Calculated properties

r2SCAN+SOC gives the monoclinic Ba2HgPSb(1 0 0) surface [P2_1/m] (7.6 Å slab) an electron affinity of 2.36 eV. HSE06@PBE gives the trigonal SrBi2O6(11-20) surface [P-31m] (8.4 Å slab) an electron affinity of 5.95 eV.